First-principles data

The reaction Hf* + 4 F* + 3 Zn(C2H5)2(g) → Hf vacancy + HfF(C2H5)3(g) + 3 ZnF(C2H5)(g) at a top Hf atom (originally bonded to 6 F) on (100) HfF₄ surface (1.52 nm² surface cell) was studied in rev-vdW-DF2//r2SCAN+rVV10 (remark: r2SCAN+rVV10 missed its lab check on which materials etch), where its ΔE_overall per atom removed equals 6.18 eV.
The reaction [C5HF6O2]* + HfCl4 → Cl* + [C5HF6O2]HfCl3 at a full inhibitor layer of hexafluoroacetylacetone (enol) (bound by Hhfac + NH2* → C5HO2F6* + NH3; 1.7 per nm²), less one molecule per cell, on amorphous Si₃N₄ surface with 4.3 NH₂ nm⁻² and 4.3 NH nm⁻² (1.16 nm² supercell) was studied in optB88-vdW//r2SCAN+rVV10 (remark: not checked against measurements; its edge-sharing tetrahedra may be unusually reactive; one patch of a glass that a learned potential made; other bonds change too; the slab has a lower form), where its energy change of reaction from isolated reactants to adsorbed products equals -1.18 eV and its overall reaction energy, separated reactants to separated products equals 0.12 eV.
hexagonal BaCdGe (space group P6₃/mmc, No. 194) (r2SCAN-relaxed structure) was studied in LAK + Boltzmann transport with a constant relaxation time (remark: the same calculation in r2SCAN missed its lab check on Hall coefficients for a constant mean free path; its Fermi surface is small, so slight doping could change this greatly; the mean Hall coefficient's sign depends on the scattering that is assumed; so anisotropic that a polycrystal's value can lie far from the mean), where its ordinary Hall effect (OHE) coefficient in a weak a-axis magnetic field at 295 K (negative for electrons) equals 229 ×10⁻¹⁰ m³/C, its 295 K low-field ordinary Hall coefficient (B along c, electrons negative, holes positive) equals 820 ×10⁻¹⁰ m³/C and its ordinary RH at 295 K (low-field limit, directional average, negative if electron-like) equals 426 ×10⁻¹⁰ m³/C.
Within r2SCAN+rVV10, the band of the antisymmetric Si-C stretch of CH3 bonded to Si (mixed with the rock of CH3 bonded to Si; one mode per cell) at the reacting site after the step O-H* + SiMe3(NMe2) → O-SiMe3* + HNMe2 on hydroxylated (001) surface of monoclinic HfO₂ with 7.6 bridging OH groups per nm² (cell area 1.1 nm²) (remark: the product may have lower forms) is found to have an average length of the stretching bonds of 1.868 angstrom, an interatomic force constant along the bond axis, from the Cartesian Hessian of 14.7 eV/Å² and a portion of the band attributable to the stated motion of 50 %.
A C atom (bonded to H and 2 C; one of 3 alike) of intact adsorbed pyridine on NiAl(110) (clean surface) (coverage 1.08 × 10¹⁴ cm⁻²) was studied in PBEsol ΔSCF on r2SCAN+rVV10 geometries (remark: its lab check passed, but had no case like this; a charge-transfer final state, so the main line may lie higher), where its C 1s BE (vs. EF, one-point calibration to experiment) equals 285.10 eV.
an unsupported (100) nanosheet comprising 2 cationic layers of m-ZrO₂ (P21/c) (clean slab) was studied in r2SCAN+rVV10 (remark: not checked against measurements), where its surface stress f along the 5.23 Å cell axis (f > 0 for tension) equals 0.03 N/m, its surface stress in the in-plane direction orthogonal to the 5.23 Å edge of the surface cell (positive values tensile) equals -1.16 N/m and its abs. shear surface stress (along the 5.23 Å cell axis) equals 0.00 N/m.
The nitrogen vacancy defect (V_N) at a (0001) stacking fault of extrinsic character in hexagonal gallium(III) nitride (space group P6₃mc, No. 186) (q = +1) was studied in r²SCAN (remark: not checked against measurements), where its dopant segregation energy at the site closest to the fault plane, taken from the side of the polar fault with the lower dopant energy, negative values meaning segregation is favored equals 0.137 eV and its dopant segregation energy at the most favorable site near the fault, taken from the side of the polar fault with the lower dopant energy, negative values meaning segregation is favored equals 0.018 eV.
Within ωB97M-V//r2SCAN+rVV10, the reaction AsH3(g) → AsH2* + H* (dissociative adsorption; AsH2 goes to the Al atom and H to the As atom) at two bonded surface atoms (bare Al and bare As) on clean AlAs (110) facet (1.36 nm² surface cell) (remark: not checked against measurements) is found to have a reactant adsorption energy (negative if bound) of -0.83 eV, an E(product) − E(separated reactants) of -0.27 eV and an energy of the product at the best site found, relative to the separated reactants of -0.84 eV.
The reaction RuO4 → RuO3* + O* at a full inhibitor layer of thiophene (bound by thiophene → C4H4S*; 2.5 per nm²), less one molecule per cell, on clean Ru(0001) (1.57 nm² supercell) was studied in r2SCAN+rVV10 (remark: an unconfirmed saddle; other bonds change too), where its Bader net atomic charge of the reacting O at the saddle point equals -0.91 e.
Within r2SCAN-D4//ωB97X-D3(BJ), the gas-phase dissociation ZrCp2Cl → ZrCp2 + Cl (remark: not checked against measurements) is found to have a BDE(0 K) of 5.21 eV.
V_O near the a-HfO₂/a-InGa₃Zn₂O₈ interface (0.1 Å into the amorphous HfO2 from interface 2, total charge +2, reaction: H in the O vacancy + H on a nearby anion → the vacancy + H2) was studied in HISS (remark: one path at one site in one model; an end point may not be fully relaxed; the reactants have a lower arrangement; not checked against measurements), where its activation energy of the forward reaction equals 0.47 eV.
Substitutional Ru on the Al sublattice paired with a single Al vacancy in cubic ruthenium aluminide (space group Pm3̄m, No. 221) was studied in PBEsol (remark: the same calculation in r2SCAN missed its lab check on diffusion in compounds; its lowest form is Ru vacancy plus 2 × Ru on Al's site; uses lower magnetic states in which it wasn't relaxed), where its effective formation energy at 300 °C and exact stoichiometry equals 2.95 eV.